Simulation summary

1. M'-TaLuO4, +2% (100) biaxial strain, out-of-plane dimension fixed: mBJ (remark: doubtful) electron effective mass 2.87 m0
2. monoclinic AuAgBr5 (gold silver bromide) (space group No. 12), +1.6% biaxial strain parallel to (100): HSE06+D3(BJ) (remark: doubtful: the k-mesh, or the interpolation on it, may be too coarse) DOS near EF (about ±0.2 eV) 0.076 states/eV per atom